First-principles data

- Sr₂Pd₄InAs₃ (strontium palladium indium arsenide) (C222), Na on the Sr site, 1/6 substitution: SevenNet-l3i5 (machine-learned potential) energy of substitution 1.56 eV
- Fe-Co-Pd-Ni compound Fe₃Co₃PdNi₉ (Pm): HISS average DOS within approximately ±0.4 eV of the Fermi level 0.233 states/eV per atom, spin polarization near EF -17.22 %, largest atomic spin magnetic moment 3.372 Bohr magnetons
- Hf5S5Se3Te2 (Cm), sheet, 1 layer: LDA (remark: doubtful) E_vac − E_VBM 5.18 eV
- RbLiCdTe2 (I-4m2): MS2 (remark: doubtful) hole effective mass (harmonic mean over directions) 0.543 mₑ
- La-Ni-Cu-Al compound LaNiCuAl₂ (P4/nmm): SevenNet-0 (machine-learned potential) volume 18.2 Å³ per atom
- Ti3RhZn2 (P4mm), Li substituting for Zn (next to 1 Rh, 9 Ti and 4 Zn), 1 in 8: r²SCAN+SOC (remark: doubtful: it includes the strain energy of another functional's geometry) energy of substitution 1.27 eV
- Ca₂Cu₄AlGe₃ (calcium copper aluminum germanide) (C222), Mn on the Cu site (site 3 of 3), 1/12 substitution: HSE06 (remark: doubtful) total spin magnetic moment of the cell 4.216 Bohr magnetons
- NbTe₂ (niobium telluride) (P6₃/mmc), 2D form, 2 ML: LDA (remark: doubtful) work function 5.40 eV